| Formula | Space group | System | Functional | RPBE adsorption energy of OOH [eV] |
|---|---|---|---|---|
| 2Ha-TaSe₂ | - | (0001) surface plane, slab: large | RPBE | 4.68 |
| Ni₄In₂RhRuO₁₂ | #146 | (0001) surface plane, slab: large | RPBE | 4.04 |
| NaCu₃Ge₄O₁₂ | #204 | (110) surface plane, slab: large | RPBE | 4.52 |
| gadolinium nickel oxide (GdNi₇O₁₂) | #204 | (110) surface plane | RPBE | 3.73 |